DFT results

rhombohedral Sc₄RuCu₂Al [R3̄m, rhombohedral] by DFT (r2SCAN) → plasma frequency 3.74 eV, rms band velocity at the Fermi level 4.09 ×10⁵ m/s, λ × ρ_0 15.1 ×10⁻¹⁶ Ω m², smallest intraband plasma frequency 2.99 eV, ω_p,max 4.06 eV, ρ × λ (best axis) 12.9 ×10⁻¹⁶ Ω m²
InGa2Ge [R-3m] by DFT (r2SCAN) → plasma frequency 8.70 eV, rms band velocity at the Fermi level 12.0 ×10⁵ m/s, λ × ρ_0 8.19 ×10⁻¹⁶ Ω m², smallest intraband plasma frequency 8.27 eV, ω_p,max 8.90 eV, ρ × λ (best axis) 7.84 ×10⁻¹⁶ Ω m²
monoclinic Tl₃Pu₂HfSe₆ [C2/m, monoclinic] by r2SCAN+rVV10 → plasma frequency 0.69 eV, rms band velocity at the Fermi level 0.91 ×10⁵ m/s, λ × ρ_0 107 ×10⁻¹⁶ Ω m², smallest intraband plasma frequency 0.27 eV, ω_p,max 1.03 eV, ρ × λ (best axis) 52.1 ×10⁻¹⁶ Ω m²
monoclinic Sr₄GeSb [C2/c, monoclinic] by DFT (r2SCAN) → plasma frequency 1.78 eV, rms band velocity at the Fermi level 4.45 ×10⁵ m/s, λ × ρ_0 81.1 ×10⁻¹⁶ Ω m², smallest intraband plasma frequency 0.39 eV, ω_p,max 3.01 eV, ρ × λ (best axis) 30.0 ×10⁻¹⁶ Ω m²
rhombohedral Ti₃Mo₃Sb₂ [R32, rhombohedral] by DFT (r2SCAN) → plasma frequency 1.39 eV, rms band velocity at the Fermi level 1.58 ×10⁵ m/s, λ × ρ_0 43.3 ×10⁻¹⁶ Ω m², smallest intraband plasma frequency 1.35 eV, ω_p,max 1.49 eV, ρ × λ (best axis) 39.0 ×10⁻¹⁶ Ω m²
tetragonal BaNiRhSn₂ [I4̄m2, tetragonal] by DFT (r2SCAN) → plasma frequency 4.27 eV, rms band velocity at the Fermi level 4.88 ×10⁵ m/s, λ × ρ_0 14.2 ×10⁻¹⁶ Ω m², smallest intraband plasma frequency 3.66 eV, ω_p,max 4.54 eV, ρ × λ (best axis) 11.7 ×10⁻¹⁶ Ω m²
CaMgZn [Cmcm] by DFT (r2SCAN) → plasma frequency 5.37 eV, rms band velocity at the Fermi level 6.50 ×10⁵ m/s, λ × ρ_0 12.2 ×10⁻¹⁶ Ω m², smallest intraband plasma frequency 4.88 eV, ω_p,max 6.12 eV, ρ × λ (best axis) 10.5 ×10⁻¹⁶ Ω m²
tetragonal HfNbSn [I4mm, tetragonal] by DFT (r2SCAN) → plasma frequency 2.23 eV, rms band velocity at the Fermi level 2.75 ×10⁵ m/s, λ × ρ_0 28.7 ×10⁻¹⁶ Ω m², smallest intraband plasma frequency 1.55 eV, ω_p,max 2.51 eV, ρ × λ (best axis) 22.9 ×10⁻¹⁶ Ω m²
monoclinic In₂Ti₃S₈ [C2/m, monoclinic] by DFT (r2SCAN) → plasma frequency 0.48 eV, rms band velocity at the Fermi level 1.72 ×10⁵ m/s, λ × ρ_0 411 ×10⁻¹⁶ Ω m², smallest intraband plasma frequency 0.16 eV, ω_p,max 0.70 eV, ρ × λ (best axis) 205 ×10⁻¹⁶ Ω m²
tetragonal ZrPd₂Au [I4/mmm, tetragonal] by DFT (r2SCAN) → plasma frequency 4.54 eV, rms band velocity at the Fermi level 6.27 ×10⁵ m/s, λ × ρ_0 15.7 ×10⁻¹⁶ Ω m², smallest intraband plasma frequency 4.32 eV, ω_p,max 4.64 eV, ρ × λ (best axis) 15.2 ×10⁻¹⁶ Ω m²
tetragonal SrAu₂InGa [I4̄m2, tetragonal] by DFT (r2SCAN) → plasma frequency 5.80 eV, rms band velocity at the Fermi level 7.84 ×10⁵ m/s, λ × ρ_0 12.2 ×10⁻¹⁶ Ω m², smallest intraband plasma frequency 4.80 eV, ω_p,max 6.23 eV, ρ × λ (best axis) 10.6 ×10⁻¹⁶ Ω m²
orthorhombic CaAg₇Zn₅ [Imm2, orthorhombic] by DFT (r2SCAN) → plasma frequency 6.04 eV, rms band velocity at the Fermi level 8.74 ×10⁵ m/s, λ × ρ_0 12.2 ×10⁻¹⁶ Ω m², smallest intraband plasma frequency 5.88 eV, ω_p,max 6.19 eV, ρ × λ (best axis) 11.4 ×10⁻¹⁶ Ω m²